First-principles data

the aqueous oxidation of the Si-Ge bond of Si(GeH3)(OH)2-GeH3 (a cluster model of SiGe) by HO2⁻, 6 further explicit waters, etchant at 1 mol/L, multistep oxidation
functional: B3LYP-D4/C-PCM
remark: this method missed its lab check; ωB97M-V's barriers for Ge and SiGe are far above those from measured etch rates
G(top) − G(bottom) at 25 °C for the two points that set the ωB97M-V barrier: 49.4 kJ mol⁻¹

bixbyite In2O3 (space group Ia-3), Tc_In, charge +2, spin 1, on the In site with 6 O at a mean 2.19 Å, about C2 symmetry, nucleus: In with 6 O at 2.10 to 2.32 Å, 3.87 Å from the atom with the most spin, mean of 2 alike
functional: DD-PBE0 on HSE06 geometries
remark: the isotropic part lacks core polarization
indium-115 isotropic HFC constant: 10.2 MHz
anisotropic ¹¹⁵In hyperfine interaction constant b (A∥ = a + 2b): 0.42 MHz

zinc-blende GaAs (space group F-43m), Mn on Ga's site, charge 0, spin 2, about C3v symmetry, nucleus: As with 4 Ga at 2.44 to 2.45 Å, 6.21 Å from the atom with the most spin, mean of 6 alike
functional: PBEsol on HSE06 geometries
remark: the isotropic part lacks core polarization; in a test radical the isotropic part was over 25% off the all-electron value
isotropic hyperfine coupling to arsenic-75: 7.43 MHz
⁷⁵As anisotropic HFCC (A∥ − A_iso)/2: 0.76 MHz

MoN (space group Pnma), Zr diffusing by the vacancy mechanism, substituting for Mo, with an Mo vacancy partner, cell setting b < c < a
functional: PBEsol on r2SCAN geometries
remark: not checked against measurements; the perfect host can distort, which makes this less sure; a structure wasn't relaxed in its final electronic state
E_b(solute–vacancy), with E_b > 0 for attraction: 0.47 eV